{"formula": "ZrVCu2Ga4", "sg": "P4mm", "xc": "r²SCAN", "lowest optical phonon frequency at Γ (imaginary shown as negative) [cm-1]": 77.62}
{"formula": "EuLiTeF", "sg": "P4/nmm", "xc": "GGA-PBEsol", "lowest optical phonon frequency at Γ (imaginary shown as negative) [cm-1]": 68.33}
{"formula": "CoAg3Al3", "sg": "R3m", "xc": "EAM (force field)", "lowest optical phonon frequency at Γ (imaginary shown as negative) [cm-1]": 35.24}
{"formula": "hafnium tantalum oxide (HfTaO4)", "sg": "C2/m", "xc": "PET-OMat-S (machine-learned potential)", "lowest optical phonon frequency at Γ (imaginary shown as negative) [cm-1]": 79.65}
{"formula": "In2PbF4", "sg": "I4/mmm", "xc": "LDA", "lowest optical phonon frequency at Γ (imaginary shown as negative) [cm-1]": 60.11}
{"formula": "manganese nickel germanide (MnNi4Ge6)", "sg": "I-42m", "xc": "SevenNet-l3i5 (machine-learned potential)", "lowest optical phonon frequency at Γ (imaginary shown as negative) [cm-1]": 36.30}
{"formula": "ZnIn2GeO6", "sg": "P-6m2", "xc": "MACE-MPA-0 (machine-learned potential)", "lowest optical phonon frequency at Γ (imaginary shown as negative) [cm-1]": 58.80}
{"formula": "barium platinum silicide (Ba2Pt6Si)", "sg": "C2/m", "xc": "GGA-PBEsol", "lowest optical phonon frequency at Γ (imaginary shown as negative) [cm-1]": 57.24}
{"formula": "intermetallic TaCoNiAl", "sg": "F-43m", "xc": "PET-OMat-S (machine-learned potential)", "lowest optical phonon frequency at Γ (imaginary shown as negative) [cm-1]": 109.9}
{"formula": "vanadium iridium cobalt germanide (VIrCoGe)", "sg": "P4mm", "xc": "GGA-PBEsol", "lowest optical phonon frequency at Γ (imaginary shown as negative) [cm-1]": 79.05}
{"formula": "intermetallic RuPb2", "sg": "P4/mmm", "xc": "MACE-MPA-0 (machine-learned potential)", "lowest optical phonon frequency at Γ (imaginary shown as negative) [cm-1]": 55.96}
{"formula": "lead copper zinc phosphide (Pb3Cu2Zn2P4)", "sg": "P-3m1", "xc": "PET-OMat-S (machine-learned potential)", "lowest optical phonon frequency at Γ (imaginary shown as negative) [cm-1]": 23.55}
{"formula": "intermetallic Ti5Ir", "sg": "P4/mmm", "xc": "GGA-PBEsol", "lowest optical phonon frequency at Γ (imaginary shown as negative) [cm-1]": 105.5}
{"formula": "barium lanthanum calcium sulfide (BaLa2CaS5)", "sg": "I4/mcm", "xc": "PET-OMat-S (machine-learned potential)", "lowest optical phonon frequency at Γ (imaginary shown as negative) [cm-1]": -40.43}
{"formula": "Cu3In2Sn3", "sg": "R-3m", "xc": "HSE", "remark": "doubtful: it relaxed to a cell whose proportions differ from the given one's by over 8%", "lowest optical phonon frequency at Γ (imaginary shown as negative) [cm-1]": -60.47}
{"formula": "Ta7Co", "sg": "Im-3m", "xc": "GGA-PBEsol", "lowest optical phonon frequency at Γ (imaginary shown as negative) [cm-1]": 61.95}
{"formula": "C4H2N2O4", "sg": "P2_1/c", "case": "at 6 gigapascals", "xc": "r²SCAN+D3(BJ)", "lowest optical phonon frequency at Γ (imaginary shown as negative) [cm-1]": 108.0}
{"formula": "Ti2PtNiCu2Al2", "sg": "P-4m2", "xc": "HSE", "lowest optical phonon frequency at Γ (imaginary shown as negative) [cm-1]": 80.52}
{"formula": "Ag2CuSbTe4", "sg": "I-4", "xc": "PET-MAD-S 1.6 (machine-learned potential)", "lowest optical phonon frequency at Γ (imaginary shown as negative) [cm-1]": 20.05}
{"formula": "As2Se3 (diarsenic triselenide)", "case": "2D sheet", "xc": "LDA", "lowest optical phonon frequency at Γ (imaginary shown as negative) [cm-1]": 51.07}
{"formula": "aluminum gallium tungsten oxide (AlGaWO6)", "sg": "P-31c", "xc": "GGA-PBEsol", "lowest optical phonon frequency at Γ (imaginary shown as negative) [cm-1]": 68.32, "average ε_∞": 5.318, "directionally averaged long-wavelength refractive index": 2.306, "birefringence Δn (n_e − n_o)": -0.234}
{"formula": "BeCd2HgS4", "sg": "I-42m", "xc": "PET-OMat-S (machine-learned potential)", "lowest optical phonon frequency at Γ (imaginary shown as negative) [cm-1]": 49.26}
{"formula": "PbSnSTe", "sg": "R3m", "xc": "SevenNet-l3i5 (machine-learned potential)", "lowest optical phonon frequency at Γ (imaginary shown as negative) [cm-1]": -61.61}
{"formula": "Hg7O3Cl2", "sg": "Pbcm", "case": "-2% (001) biaxial strain", "xc": "HSE", "lowest optical phonon frequency at Γ (imaginary shown as negative) [cm-1]": -28.25}
{"formula": "C2H2BClF3N", "sg": "P-1", "case": "at 0.5 gigapascals", "xc": "rVV10", "lowest optical phonon frequency at Γ (imaginary shown as negative) [cm-1]": 44.34}
{"formula": "intermetallic Co4AgTi5", "sg": "P4/mmm", "xc": "GGA-PBEsol", "lowest optical phonon frequency at Γ (imaginary shown as negative) [cm-1]": 53.64}
{"formula": "tungsten ruthenium iron silicide (WRu3FeSi5)", "sg": "P4mm", "xc": "MACE-MPA-0 (machine-learned potential)", "lowest optical phonon frequency at Γ (imaginary shown as negative) [cm-1]": 56.67}
{"formula": "magnesium indium nitride (Mg2InN)", "sg": "R-3m", "xc": "LDA", "lowest optical phonon frequency at Γ (imaginary shown as negative) [cm-1]": 49.12}
{"formula": "calcium rhodium zinc oxide (Ca2RhZnO6)", "sg": "C2/m", "xc": "PET-OMat-S (machine-learned potential)", "lowest optical phonon frequency at Γ (imaginary shown as negative) [cm-1]": 69.02}
{"formula": "C4H4N8", "sg": "P2_1/c", "case": "at 2 gigapascals", "xc": "r²SCAN+D3(BJ)", "lowest optical phonon frequency at Γ (imaginary shown as negative) [cm-1]": 43.76}
{"formula": "InTe (indium(II) telluride)", "case": "2D sheet, lattice fixed to that of InSe", "xc": "SevenNet-l3i5 (machine-learned potential)", "lowest optical phonon frequency at Γ (imaginary shown as negative) [cm-1]": 19.36}
{"formula": "CdCoO2", "sg": "P4/nmm", "xc": "GGA-PBEsol", "remark": "not the ground state", "lowest optical phonon frequency at Γ (imaginary shown as negative) [cm-1]": -188.0}